| crystal | space group | case | method | shortest Hf–Te bond length, q = +2 [angstrom] | hafnium displacement from the lattice site in the +2 charge state [angstrom] | shortest Hf–Te bond length, q = +1 [angstrom] | hafnium displacement from the lattice site in the +1 charge state [angstrom] | shortest Hf–Te bond length, q = -1 [angstrom] | hafnium displacement from the lattice site in the -1 charge state [angstrom] |
|---|---|---|---|---|---|---|---|---|---|
| ordered Mg0.75Cd0.25Te | P-43m, #215 | substitutional Hf impurity at the Mg site, alloy with an ordered atomic arrangement | r²SCAN+rVV10 | 2.76 | 0.01 | 2.80 | 0.01 | 2.82 | 0.41 |